Calculated properties

| Compound | Case | Functional | Remark | Fermi level, counted upwards from the conduction band minimum, at which the ion takes two electrons and parts into a neutral O vacancy and a distant ion (charge +1) [eV] |
|---|---|---|---|---|
| substitutional F at the O site in low-density amorphous InGaZnO4 (ρ = 5.24 g/cm³) | O site with Ga–O = 1.82 Å and In–O = 2.15, 2.19 Å before defect formation | DD-PBE0 | a learned potential made the glass; not checked against measurements; one site in one model | 0.09 |